{"formula": "CaCu4Cd", "sg": "F-43m", "case": "in the CaCu4In lattice", "xc": "DFT-HSE06", "remark": "without LO-TO splitting", "highest zone-center phonon [cm-1]": 229}
{"formula": "Ag3NbSe3Te", "sg": "R3m", "xc": "DFT-r2SCAN", "electron effective mass [m_e]": 1.18}
{"formula": "BaAl2Te4", "sg": "I422", "xc": "DFT-r2SCAN", "formation energy [eV/atom]": -1.1}
{"formula": "ordered Mg2Ta0.5Nb0.5N3", "sg": "Cm", "case": "+2.4% (100) biaxial strain", "xc": "optB88-vdW", "theoretical band gap [eV]": 2.9}